Ga3As2Sb(100) surface (I-4m2), t_film = 8.4 Å / BLYP (remark: doubtful: it includes the strain energy of another functional's geometry) / γ_surf: 0.37 J/m2